compound  symmetry  method  result
tetragonal Sr₂ZnF₂  I4/mmm, #139  r2SCAN, with independent particles  film's extinction coefficient k at 365 nm 0.94; film's refractive index n at 365 nm 1.71
ThOTe  P4/nmm  HSE06, of the electrons alone, at long wavelengths  birefringence 0.436; refractive index 2.734